Calculated properties

Al(N(CH₃)₂)2I* → Al(N(CH₃)₂)2* + I* on the Al/Sc-terminated Al₃Sc(111) surface; RPBE//rev-vdW-DF2 (remark: this method puts whole depositions too far uphill); surface reaction energy ΔE, each adsorbate in its own cell: -0.44 eV
the aqueous conversion of [MoO2(O2)(H2O)2] (roughly trigonal prismatic, singlet, ligand bound by 2 O) to [MoO(O2)(OH)2(H2O)] (octahedral, singlet, ligand bound by 2 O), balanced by liquid water; ligand, in any protonation state: peroxide; LC-ωPBE-D3(BJ)/SMD//B3LYP-D4 with no outer waters (remark: not checked against measurements); ΔG⦵ at 25 °C: 1.0 kJ mol⁻¹
Cl adsorbed on clean Al(100), coverage 6.3 nm⁻², removal of one surface atom as AlCl3(g), 1.27 nm² slab cell; rev-vdW-DF2//r²SCAN+rVV10 (remark: not checked against measurements; a rebuilt layer, which a real surface needn't reach; an upper bound); E_rem, lowest value among the sites found, any ligands sourced from the surface: 1.22 eV
gas-phase reaction InMe2(OCH2CF3) → InMe2 + OCH2CF3; ωB97M-V//PBE0-D3(BJ) (remark: not checked against measurements); BDE at 298 K: 361.5 kJ mol⁻¹; reaction Gibbs free energy at 298 K and 1 bar: 306 kJ mol⁻¹; reaction Gibbs free energy at 500 K and 1 bar: 265 kJ mol⁻¹; reaction Gibbs free energy at 700 K and 1 bar: 225 kJ mol⁻¹
Ge(100)-(2×1):H with one H per dimer atom, GeH4 adsorbed, in-plane cell area 1.28 nm²; transition-state theory on r²SCAN+rVV10 (remark: not checked against measurements); log10 of the rate constant for non-dissociative desorption in s⁻¹ at 150 °C: 12.8
Mo2N (space group I41/amd), Ag migration by the vacancy mechanism, on Mo's site, paired with a vacancy of Mo; DFT (r2SCAN) (remark: not checked against measurements; the host's order may not be its lowest; the perfect host can distort, which makes this less sure; may not be converged with the cell's size); solute–vacancy binding enthalpy at 0 K (positive when the pair is bound): 0.44 eV
LaSi2 (space group I41/amd), La vacancy; PBEsol + defect scattering theory (remark: not checked against measurements); Tr(Δρ0)/(3c) (c → 0): 10.7 μΩ cm per at.%
displacement of 2 H₂O from [Cd(H₂O)₇]²⁺(aq) by C₃H₃N₂⁻(aq) to form [Cd(C₃H₃N₂)(H₂O)₅]⁺(aq), ligand, in any protonation state: pyrazole; PBE0-D3(BJ)/SMD//B3LYP-D4 with 12 explicit outer waters (remark: the same calculation in ωB97M-V/SMD missed its lab check; the method's mean absolute error on like measurements is 2.2 log units); log stability constant (log₁₀ K) at 25 °C: 8.4
gas-phase reaction PCl2(NEt2) → PCl2 + NEt2; a collision-limit estimate on ωB97M-V//PBE0-D3(BJ) (remark: not checked against measurements); upper-limit estimate of log10(k∞ / s⁻¹) at T = 200 °C: -13.9; upper-limit estimate of log10(k∞ / s⁻¹) at T = 300 °C: -8.0; upper-limit estimate of log10(k∞ / s⁻¹) at T = 400 °C: -3.9
surface reaction TiF₂* + H* → TiF* + HF* on the Si-terminated (111) surface of C54 TiSi₂; harmonic transition-state theory on rev-vdW-DF2 (remark: this method missed its lab check on barriers; the saddle is only one stage's, and another may be higher; DFT didn't follow the whole path); log10 of the forward rate constant in s⁻¹ at 200 °C, per site at unit coverages: -0.7; log10 of the forward rate constant in s⁻¹ at 300 °C, per site at unit coverages: 1.7; log10 of the forward rate constant in s⁻¹ at 400 °C, per site at unit coverages: 3.4; lg(k_rev/s⁻¹) at 300 °C, site-normalised, unit coverages: 11.5
Mo3Al (space group Pm-3n), free-standing 0.46 nm thick (111) film, 7 atomic layers, both faces Al-terminated; DFT (r2SCAN); DOS at EF: 0.831 states/(eV atom)
α-cristobalite SiO2(101) with 4.9 single silanols per nm², C atom (in C4H14HfN3; bonded to 3 H and N; one of 4 alike) of the adsorbed product of the step O-Hf(C5H5)(NMe2)2* + NH3 → O-Hf(NH2)(NMe2)2* + CpH (earlier: HfCp(NMe2)3 binds at O-H and loses NMe2 as HNMe2), coverage 0.61 per nm²; r²SCAN on r²SCAN+rVV10 geometries (remark: the product may have lower forms); ground-state QTAIM charge of C: 0.37 e; C Bader charge (core-hole state, incl. hole charge): -0.73 e; Bader electron gain ΔN of the adsorbate in response to core ionization (overestimates the transferred charge): 0.09; spread of initial-state C 1s binding-energy shifts over like sites (maximum minus minimum): 0.26 eV
bare AlN(101̄0) surface, Si atom (in ClH2Si; bonded to 2 H and Cl, and to N of the surface) of reacted SiH2Cl2 (split into ClH2Si (on Al and N) and Cl (on Al)), adsorption density 1.08 nm⁻²; r²SCAN ΔSCF on r²SCAN+rVV10 geometries (remark: its lab check passed, but had no case like this; other products may be lower); Si 2p3/2 core-level binding energy (CLBE, from the surface's pre-adsorption vacuum level, aligned to one measured peak): 106.80 eV
cubic LiRuIn₂ (space group Fm3̄m); TASK (remark: not checked against measurements); product of bulk resistivity and electron mean free path, ρ₀λ, for constant mean free path: 9.86 ×10⁻¹⁶ Ω m²
detachment of the hexafluoroacetylacetonato ligand from Ru(hfac)(CO) to form Ru(CO) on Ru(0001) (reactant and both products adsorbed), hfac: hexafluoroacetylacetonate; harmonic transition-state theory on rev-vdW-DF2 (remark: this method missed its lab check on barriers; the saddle has no imaginary mode on a rigid slab); lg(k_fwd/s⁻¹) at 200 °C: 5.4; lg(k_fwd/s⁻¹) at 300 °C: 6.7; lg(k_fwd/s⁻¹) at 400 °C: 7.6; lg(k_rev/s⁻¹) at 300 °C, site-normalised, unit coverages: 7.9
antipolar o-HfO₂ (Pbca) with 3.12% Ca cation substitution compensated by 1.56% vacancies on the O sublattice, epitaxial constraint: polar phase (001), biaxial strain -1%, orientation of lowest energy for this phase, 1 SQS, Hf₃₁CaO₆₃; DFT (PBEsol) (remark: not checked against measurements); pseudocubic lattice parameter, shortest axis: 4.971 Å; intermediate axis length of the pseudocubic unit cell: 5.091 Å; longest pseudocubic lattice constant: 5.180 Å